Task: estimate the ωB97M-V//ωB97X-D3(BJ) result for the gas-phase dissociative electron attachment e⁻ + Hf(vinyl)4 → Hf(vinyl)3⁻ + C2H3 (remark: not checked against measurements).
Answer: minimum energy thermochemically required for the reaction at 0 K 3.48 eV

Q: What does r²SCAN+rVV10 give for a shorted capacitor of wurtzite GaN (0001) between C-ended TiC(111) electrodes (8 cation planes thick, rock-salt TiC strained to fit the film, single domain) (remark: not checked against measurements; an interface reacted; a band edge is near the Fermi level in r2SCAN+rVV10, so carriers may spill into the film)?
A: The out-of-plane polarization change ΔP<sub>z</sub> from the layered hexagonal phase to the film-center structure at zero field is 137.7 μC/cm² and the D at the film center is 142.5 μC/cm².

Task: estimate the ωB97X-D3(BJ) result for the addition OsO<sub>4</sub>(g) + NH<sub>3</sub>(g) → OsO<sub>3</sub>(NH<sub>2</sub>)(OH)(g).
Answer: Hirshfeld charge of Os in the first reactant 0.97 e, H–N bond length (reacting bond, second reactant) 1.01 Å and H-N Mayer BO (reacting bond, reactant 2) 1.00

Task: estimate the ωB97M-V//ωB97X-D3(BJ) result for the gas-phase dissociation BCl2(OiPr) → BCl(OiPr) + Cl (remark: not checked against measurements).
Answer: BDE at 0 K 5.24 eV

Task: estimate the r2SCAN result for the Sn–H complex (Sn<sub>Si</sub>–H<sub>i</sub>) in alpha-quartz silica (P3<sub>2</sub>21, trigonal) (charge +1, C1 symmetry, local vibrational mode: the 2nd highest of 2, a bend or wag of H across its bond to O) (remark: may lie within the host's longitudinal optical band).
Answer: mode kinetic energy fraction on the defect H 0.73, fraction of the mode's kinetic energy on one O atom 0.99 Å from the defect H atom 0.07 and angle of the mode eigenvector to the crystallographic c axis at the defect's hydrogen atom 61 deg

Q: What does rev-vdW-DF2 give for the surface reaction CNH_ads → NH_ads + C<sub>ads</sub> at the Al/Co-terminated (110) surface of CoAl (remark: this method missed its lab check)?
A: The reaction barrier measured from the adsorbed reactant is 1.13 eV.

Q: What does r2SCAN give for S-doped Σ9 (114)[1-10] symmetric tilt grain boundary of fcc Ir (solute on the Ir site 0.8 Å away from the interface plane, boundary area of 1.25 nm² per solute atom) (remark: this method missed its lab check)?
A: The segregation energy from substitutional solution in bulk iridium (negative when the solute is bound) is -1.45 eV.

Task: estimate the BEEF-vdW on rescaled rev-vdW-DF2 geometries result for F in place of one Al atom 4.2 Å below the Al/Ru-terminated RuAl(110) surface (remark: the same calculation in rev-vdW-DF2 missed its lab check on pure metals).
Answer: F-for-Al substitutional energy with μ(F) = E(HF, gas) − ½E(H<sub>2</sub>, gas) and μ(Al) = E(solid Al) per atom 5.73 eV

Q: What does PBE0-D3(BJ) give for the gas-phase reaction TeCl → Te + Cl (remark: spin-orbit coupling is treated only roughly)?
A: The BDE at 298 K is 269.4 kJ mol⁻¹ and the entropy of reaction, ΔS<sub>rxn</sub> (T = 298 K, P = 1 bar) is 95 J/(mol K).

Q: What does r2SCAN give for phosphorus-doped 4H-SiC (P6_3mc) containing 1.3×10²¹ cm⁻³ of substitutional P_C (2.78% of that sublattice) (r2SCAN cell dimensions of the dopant-free crystal, periodic neutral dopants, h site 4-fold coordinated by Si, local point group 3m, spin-orbit effects excluded) (remark: the same calculation in HSE06 missed its lab check; another form is close in energy, and other methods may prefer it)?
A: The calculated dopant-induced band-gap change ΔE<sub>g</sub> between host-derived band edges is -0.135 eV.

Q: What does LAK on r²SCAN geometries give for an O atom (bonded to 3 In and 1 Zn; 3.29 Å from the defect) at interstitial H (charge +1; as a hydroxyl; nearest metals In at 2.6 Å, In at 2.6 Å, Ga at 2.7 Å, In at 3.1 Å and Zn at 3.2 Å) in amorphous oxide with a metal composition of In:Ga:Zn = 10:1:1 (remark: such values missed their lab check; a learned potential made the glass; the sign means little, as η is near 1)?
A: The electric quadrupole coupling constant C_Q of the O-17 nucleus is 1.70 MHz.

Q: What does HSE06 on r²SCAN+rVV10 geometries give for La-doped wurtzite Al<sub>0.83</sub>Sc<sub>0.17</sub>N with La on 12.5% of cation sites (σ = 0, Al<sub>34</sub>Sc<sub>8</sub>La<sub>6</sub>N<sub>48</sub> SQS (one configuration), lowest path found for P reversal of 48 f.u., no constraint on the path) (remark: not checked against measurements)?
A: The ΔE<sub>sw</sub> (switching barrier) is 20.3 meV per formula unit.

Task: estimate the HSE06 ΔSCF on r²SCAN geometries result for an O atom (neighbours Zn at 1.89 Å (which has 4 O), Zn at 1.96 Å (4 O), In at 2.05 Å (4 O), In at 2.62 Å (6 O); 1.84 Å from the defect) at an O vacancy (charge +2; the missing O was bonded to 2 In, 1 Ga and 1 Zn; nearest metals Zn at 2.0 Å, In at 2.2 Å, Ga at 2.3 Å, In at 2.6 Å and Zn at 3.1 Å) in amorphous oxide with a metal composition of In:Ga:Zn = 4:2:3 (remark: not checked against measurements; a learned potential made the glass; without the cell's charged background, about 0.2 eV higher per unit of positive charge).
Answer: oxygen 1s core-level binding energy minus its mean value in the film without defects 0.58 eV

Q: What does CCSD(T)//ωB97X-D3(BJ) give for the gas-phase ion-pair formation e⁻ + SiF(OMe)2 → Si(OMe)2⁺ + F⁻ + e⁻ (remark: not checked against measurements)?
A: The minimum energy thermochemically required for the reaction at 0 K is 9.77 eV.

Task: estimate the rev-vdW-DF2//r²SCAN+rVV10 result for the reaction O(surface) + 2 HF(g) → 2 F(surface) + H2O(g) on initially unmodified, bare monoclinic ZrO<sub>2</sub>(-111) in which 6.8 O per square nanometre have each given way to 2 F (lateral cell area of 1.33 nm²) (remark: not checked against measurements).
Answer: mean differential reaction energy over the range from zero to this coverage -1.66 eV and coverage-averaged reaction energy, 5.3 nm⁻² → this coverage -1.18 eV

Task: estimate the ωB97M-V/SMD//B3LYP-D4 result for the aqueous cleavage of the Si-As bond of Si(OH)3-AsH2 (a cluster model of arsenic-doped silicon) by OH⁻ (3 additional explicit water molecules, 1 M etchant, associative mechanism) (remark: this method missed its lab check; the change with temperature is unreliable).
Answer: maximum Gibbs energy rise from the reactants or any minimum to a later transition state at 80 °C 56.4 kJ mol⁻¹ and decadic logarithm of the Eyring–Polanyi rate per bond in s⁻¹ at 80 °C with etchant at 1 mol dm⁻³ 4.5

Q: What does r²SCAN on r²SCAN+rVV10 geometries give for a surface Ga atom (bonded to 3 N, and to N of the adsorbate; 0.1 Å below the adsorbate-free surface's top heavy atom) beside intact adsorbed aniline on bare GaN(10-10) surface (areal coverage of 1.01 per square nanometer)?
A: The Q<sub>Bader</sub> of Ga (ground state) is 1.59 e and the final-state partial charge on Ga from Bader analysis, including the charge of the core hole is 1.91 e.

Q: What does HSE06 give for interstitial H (H<sub>i</sub>) in gallium antimonide (GaSb) (remark: an unsure finite-size correction; spin-orbit coupling matters here, and is left out)?
A: The charge-state transition level (+/-) referenced to the VBM is 0.45 eV and the charge-state transition level (+/-) under the CBM is 0.43 eV.

Task: estimate the optB88-vdW//rev-vdW-DF2 result for the reaction cyclo[CH2CH2CH2CH2CH2CH2CH2CH]* → cyclo[CH2CH2CH2CH2CH2CH2CHCH]* + H* on Ru(0001) (remark: the same calculation in rev-vdW-DF2 missed its lab check).
Answer: reaction barrier measured from the adsorbed reactant 0.22 eV

Q: What does LAK + Boltzmann transport with a constant relaxation time give for LiLaSn<sub>2</sub> (Cmcm, orthorhombic) (r²SCAN geometry, c < a < b setting) (remark: the same calculation in r2SCAN missed its lab check on Hall coefficients for a constant mean free path; so anisotropic that a polycrystal's value can lie far from the mean)?
A: The 295 K ordinary Hall coeff. (low field, B along a, − for electrons, + for holes) is -20.9 ×10⁻¹⁰ m³/C, the low-field Hall coefficient R<sub>0</sub> for H ∥ b at T = 295 K is 3.23 ×10⁻¹⁰ m³/C, the 295 K low-field ordinary Hall coefficient (B along c, electrons negative, holes positive) is -17.1 ×10⁻¹⁰ m³/C and the ordinary R<sub>H</sub> at 295 K (low-field limit, directional average, negative if electron-like) is -11.6 ×10⁻¹⁰ m³/C.

Q: What does PBEsol ΔSCF on HSE06 geometries give for an O atom (bonded to 1 Si at 1.62 Å and 1 Hf at 1.98 Å with an angle of 139°; bonded to the added Hf; 2.4 Å into the amorphous SiO2 from the interface) at interstitial Hf (charge 0; 1.1 Å into the amorphous SiO2 from the interface) in a stack of amorphous SiO<sub>2</sub> with a monoclinic HfO<sub>2</sub>(001) overlayer (remark: atoms' shifts narrowly missed their lab check; one small model of the interface; includes a wider rearrangement of the stack; atoms move off their sites)?
A: The O 1s chemical shift relative to the same atom in the absence of the defect is -1.44 eV, the initial-state component of the O 1s CLS vs. the same atom in the defect-free cell is -0.66 eV and the final-state (screening) contribution to the O 1s binding energy shift relative to the same atom in the defect-free structure is -0.78 eV.

Task: estimate the r2SCAN result for InAs (space group F-43m) doped with 5.6×10²⁰ cm⁻³ Cd occupying 3.12% of the In sublattice (neutral dopants in a periodic supercell, lattice constants fixed at the undoped r2SCAN+rVV10 values, without SOC) (remark: not checked against measurements).
Answer: hole Fermi energy (E<sub>v</sub> − E<sub>F</sub>) with the acceptors replaced by host atoms and their holes compensated by jellium 0.181 eV

Q: What does PBEsol give for cobalt atom replacing nickel at the Σ3 [1-10](112) symmetric tilt grain boundary in NiAl of CsCl type (1 solute atom per 0.80 nm²) (remark: not checked against measurements)?
A: The Δ(2γ_int) per solute atom in the Rice-Wang model, solute at its most stable site on either fracture surface (negative = embrittling) is 0.00 eV.

Task: estimate the rev-vdW-DF2//r²SCAN+rVV10 result for the reaction N-H* + MoCl5 → N-MoCl4* + HCl on AlN(0001), with NH2 on three in four of the top Al atoms and NH3 on the rest (1.00 nm² cell) (remark: r2SCAN+rVV10 missed its lab check on barriers; a lower path may exist; a proton moves first, over the path's highest saddle; the polar slab has an unscreened field).
Answer: transition-state energy of a proton's move on adsorption (relative to the separated reactants) -0.04 eV